1. CrP2/AlN(0001) Schottky junction: r²SCAN interface energy 2.11 J m-2
2. CuAl/β-Ga2O3(100) Schottky junction: r²SCAN interface energy -2.13 J m-2